Formula & Case & Functional & Shortest N(adsorbate)-Ru(surface) bond length [angstrom] & Shortest Hf(adsorbate)-O(surface) bond length [angstrom] & Largest Hf-N bond length change, adsorbed minus free molecule [angstrom] & Largest C-N bond length change, adsorbed minus free molecule [angstrom] & Largest C-H bond length change, adsorbed minus free molecule [angstrom] \\
\hline
Hf(NMe2)4 adsorbed on Ru(0001), with a quarter layer of O in hcp hollows (2×2) & coverage 0.99 per nm², intact & r2SCAN+rVV10 & 2.25 & 2.17 & 0.340 & 0.032 & -0.010 \\